formula & symmetry & case & method & remark & result \\
\hline
Ba3Cu6SiGe2 & No. 12 & - & r2SCAN+SOC & - & DOS within ~0.4 eV of EF 0.388 states/eV per atom \\
In2Ga3BAs6 & No. 6 & - & PBEsol & - & V/N 22.8 Å³/atom \\
half-Heusler TaCoSn & F-43m & Hf substituting for Ta, 1 in 8 & r²SCAN & - & unit-cell parameter a 5.940 Å; doped-site bond distance d_avg, averaged over the 4 nearest neighbours 2.624 Å; ΔV_atom/V_atom 0.928 % \\
CdZnSe2 & No. 5 & substitutional Bi on the Se site (Bi_Se) (next to 1 Cd and 3 Zn), substituted fraction x = 1/18 & LDA & doubtful: the moment doesn't fit the electron count, so bands are partly filled on this k-mesh & net magnetic moment of the simulation cell (spin only) 0.625 μ_B; highest spin moment of any atom 0.303 μ_B \\